At the HSE06 ΔSCF level, a Si atom (bonded to 1 O at 1.66 Å and 3 Si at 2.33 to 2.47 Å; 1.4 Å from the defect's centre; 0.3 Å into the amorphous SiO2 from the interface) at an O vacancy (charge 0; 1.4 Å into the amorphous SiO2 from the interface) in a stack of model 2 of the SiO2/Si(001) interface (remark: atoms' shifts narrowly missed their lab check; one small model of the interface; the frozen core made Si's shifts 12% too large in test molecules; includes this model's interface dipole) shows a ΔBE(Si 2p) vs. the interior mean of defect-free Si of 1.22 eV.